Simulation summary

With DFT (r2SCAN), we obtain for NiIr3Ge2Si2 in Fmm2 (remark: doubtful: the cell and its end members may not have kept one structure) an enthalpy of mixing ΔH<sub>mix</sub> from the Pmm2 end members Ni<sub>2</sub>GeSi and Ir<sub>2</sub>GeSi of 3.357 meV atom⁻¹. Calculations on orthorhombic NiIrGeSi in Pmm2 with DFT (r2SCAN) (remark: doubtful: the cell and its end members may not have kept one structure) yield an enthalpy of mixing ΔH<sub>mix</sub> from the Pmm2 end members Ni<sub>2</sub>GeSi and Ir<sub>2</sub>GeSi of -34.73 meV atom⁻¹.